CdZn (space group Fd-3m); PBEsol; wavenumber of the lowest-lying optical phonon at the Brillouin zone centre (negative if imaginary) 81.25 cm^-1